Simulation summary

dissociative electron attachment to gas-phase ReO₂F₂ yielding F⁻ and ReO₂F | ωB97M-V//ωB97X-D3(BJ) (remark: not checked against measurements) | thermochemical threshold energy at 0 K: 0.85 eV
homogeneous gas-phase protolytic reaction between AlH(CH₃)₂ and N₂H₄ producing Al(NH₂NH)(CH₃)₂ and H₂ | ωB97X-D3(BJ) | reaction entropy at 298 K and 1 bar: -48.6 J/(mol K) | zero-point contribution to the reaction enthalpy: -15.7 kJ/mol
low-density a-InGaZnO₄ (ρ = 5.53 g/cm³), In atom (bonded to 5 O; 3.84 Å from the defect) at an O vacancy (charge +2; the missing O was bonded to 3 In; nearest metals In at 2.3 Å, In at 2.4 Å, In at 3.0 Å, Ga at 3.5 Å and In at 3.6 Å) | LAK on r2SCAN geometries (remark: such values missed their lab check, which had only other elements; a learned potential made the glass; includes a lasting rearrangement of the glass) | quadrupole coupling C_Q of ¹¹⁵In: 172 MHz
TiN(111) with θ(O) = 1 at the next N sites and θ(H) = 1/3 on top of the O, reaction Mo(MeCp)(CO)2(NO) → Mo(MeCp)(CO)(NO)* + CO (Mo(MeCp)(CO)2(NO) = dicarbonyl(methylcyclopentadienyl)(nitrosyl)molybdenum), 0.93 nm² slab cell, gas phase at 10 Pa | transition-state theory on rev-vdW-DF2//r2SCAN+rVV10 (remark: this method missed its lab check on sticking probabilities; with estimated vibrations) | log10 of the rate constant of the reaction from the adsorbed state in s⁻¹ (250 °C): -4.7
antipolar orthorhombic (Pbca) ZrO2 with La on 12.5% of the cation sites and compensating vacancies on 3.12% of the O sites, with the dopants filling adjacent cation planes in turn, normal to the polar phase's c axis, Zr₂₈La₄O₆₂ supercell, zero stress | r2SCAN (remark: not checked against measurements; the antipolar phase is strongly distorted) | shortest edge of the pseudocubic cell: 5.134 Å | middle edge of the pseudocubic cell: 5.204 Å | longest edge of the pseudocubic cell: 5.267 Å
As substituting for the Si atom at a dangling-bond site (three O back bonds) near the interface between SiO₂ and the polar faces of 4H-SiC, 4.6 Å into the amorphous SiO₂ from interface 1, the Si face (0001) of 4H-SiC against SiO₂ | TASK (remark: one site in one model; one charge is only metastable; the same calculation in HSE06 missed its lab check) | transition level above valence band of 4H-SiC (0/-1): 3.51 eV
water attack facilitated by H₂SO₄(aq) on the SiN_x model cluster Si(NH₂)₂F-NHSiH₃ with rupture of the Si–N bond, extra explicit H2O: 3, etchant: 1 mol/L, preassociated, mechanism: associative | ωB97M-V/SMD//B3LYP-D4 (remark: this method missed its lab check) | Gibbs energy of the fourth intermediate relative to the separated reactants (adduct, 25 °C): -64.6 kJ/mol | Gibbs energy of the fifth transition state relative to the separated reactants (2 H transfers, 25 °C): -53.8 kJ/mol | Gibbs energy of the fifth intermediate relative to the separated reactants (adduct, 25 °C): -116.2 kJ/mol | Gibbs energy of the sixth transition state relative to the separated reactants (Si-O breaks, 25 °C): -42.3 kJ/mol | Gibbs energy of the sixth intermediate relative to the separated reactants (adduct, 25 °C): -52.7 kJ/mol | Gibbs energy of the seventh transition state relative to the separated reactants (Si-O forms, 25 °C): -39.8 kJ/mol
4H-SiC, complex of a P dopant on a C site and an interstitial H atom, 4H polytype, charge +1, spin 1/2, on the hexagonal site of C, about Cs symmetry, nucleus: P with 1 H at 1.72 Å and 4 Si at 2.15 to 2.18 Å, part of the defect, 1.72 Å from the atom with the most spin | PBEsol on HSE06 geometries (remark: this charge is never the stable one) | net spin on the atom (in its Voronoi cell): 0.108 electrons